{"compound": "Co4FeZr", "space_group": "F-43m", "method": "PBEsol+DMFT", "calculated band gap [eV]": 0.00}
{"compound": "Fe3LaSr2O9", "space_group": "P-3m1", "system": "(0001) plane strained biaxially by +1%", "method": "PBEsol", "calculated band gap [eV]": 0.00}
{"compound": "C6I2N4S2", "space_group": "P21/c", "system": "at 6 GPa", "method": "HSE06+D3", "calculated band gap [eV]": 0.96}
{"compound": "Ga2Ba3O6", "space_group": "I4/mmm", "system": "under 20 GPa", "method": "HSE06", "calculated band gap [eV]": 2.97}